DFT results

At the B3LYP-D4/C-PCM with 12 explicit outer waters level, [V(C6H4O2)(H2O)4]⁺ in aqueous solution (octahedral, triplet, ligand bound by 2 phenolic O; ligand, in any protonation state: catecholate) shows a mean bond length from V to the ligand's phenolic O of 1.970 Å, a mean bond length from V to water of 2.057 Å, a number of hydrogen bonds donated to the outer waters of 8 and a number of hydrogen bonds accepted from the outer waters of 4.